crystal & space group & system & theory & remark & result \\
\hline
HfO2 & Pca21 & Si on Hf's site next to interstitial H, charge -1, C1 symmetry, local vibrational mode: the 6th highest of 6, mainly a stretch of O-Si & r²SCAN & its lab check passed, but had no case like this; may lie within the host's longitudinal optical band & harmonic wavenumber 829 cm-1; harmonic wavenumber (³⁰Si in place of ²⁸Si at the defect's Si) 821 cm-1; harmonic wavenumber (¹⁸O in place of ¹⁶O at an O 1.67 Å from the defect's Si) 804 cm-1 \\
beta-Si$_{3}$N$_{4}$ & - & pair made of Si-site C and interstitial H, charge -1, Cs symmetry, local vibrational mode: the 2nd highest of 4 found about its light atoms, a bend or wag of H across its bond to C & PBEsol at r2SCAN's lattice & the defect has a further local mode, which wasn't calculated & harmonic wavenumber 1359 cm-1 \\
Si(001)-2×1 with all other surface sites capped by H & - & band of the wag of GeH2 bonded to two Si (mixed with the twist of GeH2 bonded to two Si; one mode per cell) at the reacting site before the step Cl* + H* → HCl(g) (with one atom from each of two neighbouring top atoms that aren't dimerised (GeH-Cl and GeH-H); each site atom also has an outer H), in-plane cell area of 2.4 nm² & r2SCAN+rVV10 & - & harmonic wavenumber 585 cm-1; harmonic wavenumber with D in place of H 419 cm-1 \\
OH-terminated amorphous SiO$_{2}$ (4.1 OH nm⁻²) & - & band of the Si-O stretch of OH bonded to Si (mixed with the motion of the slab's own bonds; bend of OH bonded to Si; the higher in wavenumber of 2 such; one mode per cell) at the reacting site after the step O-H* + O-SiH3* → (O)2SiH2* + H2 (earlier: SiH3(NiPr2) binds at O-H and loses NiPr2 as HNiPr2), in-plane cell area of 1.5 nm² & r2SCAN+rVV10 & such values missed their lab check in r2SCAN+rVV10; one small patch, and a learned potential made the glass; the product may have lower forms & harmonic wavenumber 1010 cm-1; harmonic wavenumber with D in place of H 974 cm-1 \\
alpha-Al2O3 & R-3c & interstitial N, charge 0, C1 symmetry, local vibrational mode: the only one found about its light atoms, mainly a stretch of O-N & r²SCAN & its lab check passed, but had no case like this & harmonic wavenumber 1322 cm-1; harmonic wavenumber (¹⁵N in place of ¹⁴N at the defect's N) 1300 cm-1; harmonic wavenumber (¹⁸O in place of ¹⁶O at an O 1.33 Å from the defect's N) 1286 cm-1 \\
wurtzite GaN & P63mc & S on N's site next to interstitial N, charge 0, Cs symmetry, local vibrational mode: the highest of 4, shared by the defect's N and S & HSE06 at r2SCAN's lattice & - & harmonic wavenumber 966 cm-1 \\
Ge(100)-(2×1), with one OH and one H on each dimer, and every OH on the same side of the row & - & band of the Hf-N stretch of N bonded to two C and Hf (mixed with the skeletal bend at CH2 bonded to C and N; the 3rd highest in wavenumber of 3 such; one mode per cell) at the reacting site after the step O-H* + Hf(NEtMe)4 → O-Hf(NEtMe)3* + HNEtMe, 1.3 nm² cell & r2SCAN+rVV10 & the product may have lower forms & harmonic wavenumber 406 cm-1; harmonic wavenumber with D in place of H 359 cm-1 \\
AlN(0001), with OH on three in four of the top Al atoms and H2O on the rest & - & band of the O-H stretch of hydrogen-bonded OH2 bonded to Al (the 3rd highest in wavenumber of 6 such; one mode per cell), 1.0 nm² cell & r2SCAN+rVV10 & the slab has an unscreened polarization field; noisy force constants & harmonic wavenumber 2970 cm-1; harmonic wavenumber with D in place of H 2168 cm-1 \\